First-principles data

CrFePt6 (P4/mmm, tetragonal)
functional: PBEsol+SOC
magnetic moment: 0.9 μB per atom

VPb2 (P6222, hexagonal)
functional: HSE
remark: not the ground state
magnetic moment: 1.1 μB per atom

PuTl3 (Pm-3m, cubic)
functional: HSE03
magnetic moment: 0.0 μB per atom

Mn3FePt2 (P4/mmm, tetragonal)
functional: LDA
magnetic moment: 1.7 μB per atom

CoPt2Ni8 (C2/m)
functional: LDA
magnetic moment: 0.6 μB per atom

MoRuCoAl (Pmmm, orthorhombic), on the lattice of TaRuCoAl
functional: BEEF-vdW
magnetic moment: 0.4 μB per atom

CoNi (P4/nmm, tetragonal)
functional: GGA-PBEsol
magnetic moment: 1.1 μB per atom
observed: Co0.5Ni0.5 (alloy, Fm-3m): saturation moment per atom = 1.14 μB

CoPtCu5 (R3m, rhombohedral)
functional: r²SCAN
magnetic moment: 0.3 μB per atom

UNi2B2C (I4/mmm)
functional: N12
magnetic moment: 0.0 μB per atom

Ba3NiO4 (R-3c, rhombohedral)
functional: TASK
magnetic moment: 0.2 μB per atom

La2Mn3ZnSn4 (P-4m2, tetragonal)
functional: BEEF-vdW
remark: not the ground state
magnetic moment: 1.0 μB per atom

Au4MnTe4 (I-42m, tetragonal)
functional: GGA-PBEsol
magnetic moment: 0.4 μB per atom